{"compound": "(001) orthorhombic titanium dioxide surface", "space_group": "Pnma", "system": "18.0 Å slab", "method": "WC", "calculated E_g (direct) [eV]": 2.764, "measured": "bulk TiO2 (anatase, I41/amd): smallest direct gap 3.5 eV"}
{"compound": "GeSi2O6", "space_group": "C2", "system": "neutral Ge vacancy, 36-atom cell", "method": "WC", "total spin moment m_s of the cell [Bohr magnetons]": 4, "largest on-site spin moment [Bohr magnetons]": 0.853}
{"compound": "(10-10) beta-diniobium nitride surface", "space_group": "P-31m", "system": "4.6 Å slab", "method": "PBEsol", "calculated energy gap [eV]": 0.00, "measured": "bulk Nb2N (phase not stated): band gap 0 eV (a metal, no gap)"}
{"compound": "neighborite (sodium magnesium fluoride)", "system": "(001) surface, 10.7 Å slab", "method": "PBEsol+D3(BJ)", "remark": "doubtful: it includes the strain energy of another functional's geometry", "γ_surf [J/m²]": 0.93}
{"compound": "cupric oxide", "system": "thin (101)-oriented layer, slab thickness of about 8 Å", "method": "AM05", "WF [eV]": 5.36}
{"compound": "(0001) C40 vanadium disilicide surface", "space_group": "P6422", "system": "6.3 Å slab", "method": "PBEsol", "γ_surf [J/m²]": 2.36}
{"compound": "vacancy-ordered double perovskite cesium hafnium iodide", "system": "neutral Hf monovacancy, 36 atoms/cell", "method": "PBE", "mean outward displacement of first-shell atoms from the defect site [Å]": -0.034, "maximum host-atom displacement [Å]": 1.933}
{"compound": "(11-20) rhombohedral alumina surface", "space_group": "R3m", "system": "7.5 Å slab", "method": "HSE06", "CBM depth below vacuum [eV]": 2.81, "measured": "Al2O3 (phase not stated): electron affinity 1.92 eV"}
{"compound": "tetragonal MnSrSbF", "space_group": "P4/nmm", "system": "substitutional Fe on the Mn site, 1-in-8 replacement", "method": "PBEsol", "a [Å]": 4.195, "c [Å]": 9.361, "average bond length at the dopant site (8 nearest neighbors) [Å]": 2.790, "relative change in mean atomic volume [%]": -0.795}
{"compound": "NbW2S6", "space_group": "Cm", "method": "PBE+D3(BJ)", "formation enthalpy [eV/atom]": -1.04}
{"compound": "(001) tetragonal Al3Ru2 surface", "space_group": "I4/mmm", "system": "7.1 Å slab", "method": "LDA", "remark": "doubtful: it includes the strain energy of another functional's geometry", "γ_surf [J/m²]": 1.55}
{"compound": "HfTi3N4", "space_group": "R-3m", "system": "Zr substituting for Ti (site 2 of 2), 1 in 12", "method": "PBE", "N(E) within ~0.4 eV of E_F [states/eV per atom]": 0.381}
{"compound": "(100) tetragonal Al4CuRh surface", "space_group": "I422", "system": "12.1 Å slab", "method": "PBE", "γ_surf [J/m²]": 1.49}
{"compound": "trigonal In3TlN4", "space_group": "P3m1", "system": "substitutional Hg on the In site (site 2 of 3), 1-in-12 replacement", "method": "PET-OMat-S (machine-learned potential)", "substitution energy E_sub [eV]": 3.02}
{"compound": "orthorhombic ordered Zr0.5Ti0.5Sn", "space_group": "Pmn21", "system": "substitutional As on the Sn site (10-fold site), 1-in-16 replacement", "method": "r²SCAN", "a [Å]": 4.248, "lattice constant b [Å]": 7.204, "c [Å]": 5.594, "average bond length at the dopant site (10 nearest neighbors) [Å]": 2.912, "relative change in mean atomic volume [%]": -0.978}
{"compound": "(11-20) hexagonal cadmium selenide surface", "space_group": "P63/mmc", "system": "10.2 Å slab", "method": "PBEsol+D3(BJ)", "remark": "doubtful: it includes the strain energy of another functional's geometry", "γ_surf [J/m²]": 0.87}